Crystal & System & Functional & Remark & Result \\
\hline
the reaction CHCHCH* → C2H2* + CH* on Co(0001) & - & rev-vdW-DF2 & this method missed its lab check; the saddle has no imaginary mode on a rigid slab; DFT didn't follow the whole path & energy barrier for the surface reaction from the adsorbed initial state 0.64 eV \\
reaction AlCpI2* → AlCpI* + I* on Al-terminated NiAl(100) & - & RPBE//rev-vdW-DF2 & this method puts whole depositions too far uphill; an adsorbate's ring lies on the surface, and has nearly left its metal & energy change of the surface reaction, each species adsorbed on its own -0.31 eV \\
amorphous indium gallium zinc oxide with an atomic ratio of In:Ga:Zn = 3:2:1 & In atom (bonded to 6 O at 2.07 to 2.50 Å), non-defective cell, melt-quench realization 6 & r2SCAN with semicore states & such values missed their lab check, which had only other elements; a learned potential made the glass & QCC C_Q for In-115 -279 MHz \\
amorphous indium gallium oxide with an atomic In:Ga ratio of 2:1 & non-defective & r2SCAN ΔSCF & such values missed their lab check; a learned potential made the glass & Δ⟨BE(O 1s) − BE(Ga 2p)⟩ vs. crystalline β-Ga$_{2}$O$_{3}$, average over 8 quenched samples -0.43 eV; ΔΔE_B(O 1s − Ga 2p), site mean, relative to crystalline β-Ga$_{2}$O$_{3}$, minimum of 8 quenched samples -0.51 eV; ΔΔE_B(O 1s − Ga 2p), atom-averaged, relative to crystalline β-Ga$_{2}$O$_{3}$, highest of 8 quenched samples -0.36 eV; 1 × standard deviation of the change in the average binding-energy difference, O 1s minus Ga 2p, over 8 melt-quenched models 0.05 eV; Δ⟨BE(O 1s) − BE(In 3d)⟩ vs crystalline In$_{2}$O$_{3}$, mean of 8 quenched samples -0.02 eV; shift of the mean BE(O 1s) − BE(In 3d) versus crystalline In$_{2}$O$_{3}$, minimum over 8 quenched samples -0.13 eV \\